DFT results

r2SCAN meta-GGA predicts that a Ga atom (bonded to 4 O; 3.53 Å from the defect) at an O vacancy (charge 0; the missing O was bonded to 2 In, 1 Ga and 1 Zn; nearest metals Ga at 2.0 Å, Zn at 2.5 Å, In at 2.6 Å, In at 2.9 Å and Zn at 3.3 Å) in amorphous InGaZnO4 of low density (4.75 g/cm³) (remark: such values missed their lab check; a learned potential made the glass) has a quadrupole coupling C_Q of ⁷¹Ga of 16.8 MHz and a field-gradient asymmetry η of 0.40. HSE06 on r²SCAN geometries gives a Ga atom (bonded to 5 O; 3.00 Å from the defect) at interstitial H (charge -1; as H on metal; nearest metals Ga at 1.5 Å, Ga at 2.3 Å, Ga at 3.0 Å, Ga at 3.4 Å and Ga at 3.5 Å) in a-Ga2O3 (remark: such values missed their lab check; a learned potential made the glass; usually not the lowest form at this charge; includes a lasting rearrangement of the glass) a quadrupole coupling C_Q of ⁷¹Ga of 5.8 MHz. HSE06 on r²SCAN geometries gives a Ga atom (bonded to 4 O and 1 H; to 4 O without the defect; 1.80 Å from the defect) at interstitial H (charge -1; as H on metal; nearest metals Zn at 1.6 Å, Ga at 1.8 Å, Zn at 2.8 Å, Zn at 2.9 Å and Ga at 2.9 Å) in amorphous In-Ga-Zn oxide (In:Ga:Zn = 1:3:2) (remark: such values missed their lab check; a learned potential made the glass; usually not the lowest form at this charge) a quadrupole coupling C_Q of ⁷¹Ga of -13.9 MHz. LAK on r²SCAN geometries predicts that a Ga atom (neighbours O at 1.83, 1.83 and 1.85 Å; H at 1.64 Å; nearest metal In at 3.09 Å; 1.64 Å from the defect) at an O vacancy holding one H (charge +1; as H on metal; the missing O was bonded to 1 In, 1 Ga and 1 Zn; nearest metals Ga at 1.7 Å, Zn at 1.9 Å, In at 2.9 Å, Zn at 3.5 Å and Ga at 3.5 Å) in amorphous multicomponent oxide with In, Ga and Zn cations in a mole ratio of 1:2:1 (remark: such values missed their lab check; a learned potential made the glass; includes a lasting rearrangement of the glass) has a quadrupole coupling C_Q of ⁷¹Ga of 3.7 MHz and a field-gradient asymmetry η of 0.52. r²SCAN with semicore states gives a Ga atom (bonded to 4 O at 1.82 to 1.88 Å) in amorphous In-Ga-Zn oxide (In:Ga:Zn = 1:3:6) (defect-free, quenched sample 2) (remark: such values missed their lab check; a learned potential made the glass; the sign means little, as η is near 1) a quadrupole coupling C_Q of ⁷¹Ga of -13.0 MHz. r2SCAN meta-GGA gives a Ga atom (with a share of the trapped electrons; neighbours O at 1.94 and 1.94 Å; H at 1.76 Å; nearest metal In at 2.77 Å; 1.76 Å from the defect) at an O vacancy holding one H (charge -1; as H on metal; the missing O was bonded to 3 In and 1 Ga; nearest metals In at 2.1 Å, Ga at 2.2 Å, In at 2.5 Å, In at 2.7 Å and In at 3.7 Å) in amorphous indium-gallium oxide (3:1 In:Ga) (remark: such values missed their lab check; a learned potential made the glass; it may ionize in a larger cell; metals trap two of the electrons, and in HSE06 such forms are almost never as stable as charge +1) a quadrupole coupling C_Q of ⁷¹Ga of -14.0 MHz and a field-gradient asymmetry η of 0.19. LAK on r²SCAN geometries gives a Ga atom (bonded to 4 O at 1.80 to 1.91 Å) in amorphous gallium-zinc oxide (2:1 Ga:Zn) (defect-free, quenched sample 2) (remark: such values missed their lab check; a learned potential made the glass) a quadrupole coupling C_Q of ⁷¹Ga of -15.3 MHz. LAK on r²SCAN geometries predicts that a Ga atom (bonded to 5 O; 4.00 Å from the defect) at interstitial H (charge +1; as a hydroxyl; nearest metals Zn at 2.4 Å, In at 2.4 Å, Zn at 2.6 Å, Ga at 2.7 Å and Zn at 2.9 Å) in amorphous In-Ga-Zn oxide (In:Ga:Zn = 2:2:1) (remark: such values missed their lab check; a learned potential made the glass) has a quadrupole coupling C_Q of ⁷¹Ga of 8.6 MHz.